First-principles data

| formula | space group | method | mean Bader effective charge Q_B of Ba [e] | mean Bader effective charge Q_B of Sr [e] | mean Bader effective charge Q_B of Cu [e] | mean net atomic charge of curium from Bader analysis [e] | mean Bader effective charge Q_B of O [e] |
|---|---|---|---|---|---|---|---|
| orthorhombic BaSrCu₃CmO₇ | No. 25 | r²SCAN+U | 1.56 | 1.63 | 1.10 | 2.18 | -1.24 |